At the r2SCAN+rVV10 and r2SCAN level, triclinic Ba2Se3S (No. 1) shows a wavenumber of the most intense infrared band of 122 cm⁻¹, an IIR of the strongest band of 151 km/mol, a total infrared intensity of 673 km/mol and an ωLO,max of 358 cm⁻¹.

According to r2SCAN and HSE06, triclinic Hf3Gd4O12 (No. 2) has a wavenumber of the most intense infrared band of 258 cm⁻¹, an IIR of the strongest band of 2568 km/mol, a total infrared intensity of 17869 km/mol and an ωLO,max of 729 cm⁻¹.

According to r2SCAN, ilmenite-type CuVO3 (R-3) has a wavenumber of the most intense infrared band of 581 cm⁻¹, an IIR of the strongest band of 2687 km/mol, a total infrared intensity of 6254 km/mol and an ωLO,max of 711 cm⁻¹.

According to r2SCAN, MgP2 (P43212) has a wavenumber of the most intense infrared band of 286 cm⁻¹, an IIR of the strongest band of 153 km/mol, a total infrared intensity of 630 km/mol and an ωLO,max of 466 cm⁻¹.

According to r2SCAN+rVV10 and r2SCAN, CdGaSbTe (R3m) has a wavenumber of the most intense infrared band of 211 cm⁻¹, an IIR of the strongest band of 202 km/mol, a total infrared intensity of 524 km/mol and an ωLO,max of 219 cm⁻¹.

At the r2SCAN+U+rVV10 and HSE06 level, orthorhombic FeTlBr3 (No. 62) shows a wavenumber of the most intense infrared band of 141 cm⁻¹, an IIR of the strongest band of 147 km/mol, a total infrared intensity of 593 km/mol and an ωLO,max of 232 cm⁻¹.

At the r2SCAN level, tetragonal TaN (tantalum mononitride) (No. 109) shows a wavenumber of the most intense infrared band of 528 cm⁻¹, an IIR of the strongest band of 740 km/mol, a total infrared intensity of 989 km/mol and an ωLO,max of 579 cm⁻¹.

According to r2SCAN+rVV10 and r2SCAN, CaGeSe2 (Pm) has a wavenumber of the most intense infrared band of 79 cm⁻¹, an IIR of the strongest band of 535 km/mol, a total infrared intensity of 1432 km/mol and an ωLO,max of 239 cm⁻¹.

According to r2SCAN and HSE06, orthorhombic Cu2AgF5 (No. 63) has a wavenumber of the most intense infrared band of 514 cm⁻¹, an IIR of the strongest band of 471 km/mol, a total infrared intensity of 1630 km/mol and an ωLO,max of 599 cm⁻¹.

At the r2SCAN level, Sr2Ta2O7 (Fd-3m) shows a wavenumber of the most intense infrared band of 294 cm⁻¹, an IIR of the strongest band of 5846 km/mol, a total infrared intensity of 17323 km/mol and an ωLO,max of 731 cm⁻¹.

According to r2SCAN+U and HSE06, BiFe(BO3)2 (R-3) has a wavenumber of the most intense infrared band of 1208 cm⁻¹, an IIR of the strongest band of 6687 km/mol, a total infrared intensity of 11692 km/mol and an ωLO,max of 1354 cm⁻¹.

At the r2SCAN+rVV10 and r2SCAN level, orthorhombic YAsTe (No. 62) shows a wavenumber of the most intense infrared band of 158 cm⁻¹, an IIR of the strongest band of 205 km/mol, a total infrared intensity of 692 km/mol and an ωLO,max of 204 cm⁻¹.

At the r2SCAN level, rhombohedral HfLa2CaO6 (No. 146) shows a wavenumber of the most intense infrared band of 309 cm⁻¹, an IIR of the strongest band of 4401 km/mol, a total infrared intensity of 9415 km/mol and an ωLO,max of 669 cm⁻¹.

At the r2SCAN+rVV10 and r2SCAN level, orthorhombic SnBa2Se3F2 (No. 62) shows a wavenumber of the most intense infrared band of 230 cm⁻¹, an IIR of the strongest band of 685 km/mol, a total infrared intensity of 1877 km/mol and an ωLO,max of 319 cm⁻¹.

According to r2SCAN, scheelite-type ScVO4 (I41/a) has a wavenumber of the most intense infrared band of 717 cm⁻¹, an IIR of the strongest band of 3477 km/mol, a total infrared intensity of 8144 km/mol and an ωLO,max of 914 cm⁻¹.

At the r2SCAN level, buetschliite (K2CaC2O6) shows a wavenumber of the most intense infrared band of 1432 cm⁻¹, an IIR of the strongest band of 5740 km/mol, a total infrared intensity of 7382 km/mol and an ωLO,max of 1558 cm⁻¹.

According to r2SCAN, willemite-type zinc germanate has a wavenumber of the most intense infrared band of 725 cm⁻¹, an IIR of the strongest band of 813 km/mol, a total infrared intensity of 3627 km/mol and an ωLO,max of 814 cm⁻¹.

At the r2SCAN level, orthorhombic YOF (yttrium oxyfluoride) (No. 62) shows a wavenumber of the most intense infrared band of 264 cm⁻¹, an IIR of the strongest band of 403 km/mol, a total infrared intensity of 1783 km/mol and an ωLO,max of 591 cm⁻¹.

At the r2SCAN+U and HSE06 level, Ba4FeRuO8 (Cmmm) shows a wavenumber of the most intense infrared band of 190 cm⁻¹, an IIR of the strongest band of 2925 km/mol, a total infrared intensity of 15850 km/mol and an ωLO,max of 640 cm⁻¹.

According to r2SCAN, tetragonal GaOF (No. 92) has a wavenumber of the most intense infrared band of 757 cm⁻¹, an IIR of the strongest band of 261 km/mol, a total infrared intensity of 1257 km/mol and an ωLO,max of 818 cm⁻¹.

At the r2SCAN+U and HSE06 level, BaAg2MnV2O8 (P-3) shows a wavenumber of the most intense infrared band of 754 cm⁻¹, an IIR of the strongest band of 5349 km/mol, a total infrared intensity of 9868 km/mol and an ωLO,max of 937 cm⁻¹.

According to r2SCAN+U and HSE06, triclinic NbFeF6 (No. 2) has a wavenumber of the most intense infrared band of 534 cm⁻¹, an IIR of the strongest band of 814 km/mol, a total infrared intensity of 2946 km/mol and an ωLO,max of 670 cm⁻¹.

According to r2SCAN+U and HSE06, rhombohedral RuNi2AgO6 (No. 146) has a wavenumber of the most intense infrared band of 457 cm⁻¹, an IIR of the strongest band of 2825 km/mol, a total infrared intensity of 11356 km/mol and an ωLO,max of 631 cm⁻¹.

According to r2SCAN, rhombohedral GaMg2SbO6 (No. 146) has a wavenumber of the most intense infrared band of 501 cm⁻¹, an IIR of the strongest band of 1462 km/mol, a total infrared intensity of 6874 km/mol and an ωLO,max of 753 cm⁻¹.